rhombohedral SrNiBr6 (R-3m), on the lattice of RaNiBr6
functional: r2SCAN
mean distance to the nearest neighbour: 2.532 Å
mean distance from the Sr site to its 14 nearest neighbours: 3.662 Å

hexagonal TiGaB (P-6m2), +1% biaxial strain in the (0001) plane, other dimensions held
functional: PBEsol
mean distance to the nearest neighbour: 2.250 Å
shortest distance from Ti to its first shell of neighbours: 2.645 Å
longest distance from Ti to its first shell of neighbours: 2.645 Å

InScAl3N5 (R3m), +2.4% uniaxial strain along [0001], other dimensions held
functional: r2SCAN
mean distance to the nearest neighbour: 1.963 Å
shortest distance from Sc to its first shell of neighbours: 2.044 Å
longest distance from Sc to its first shell of neighbours: 2.176 Å

In3BP4 (Pmm2), on the lattice of Ga3BP4
functional: r2SCAN
mean distance to the nearest neighbour: 2.147 Å
mean distance from the In site to its 4 nearest neighbours: 2.388 Å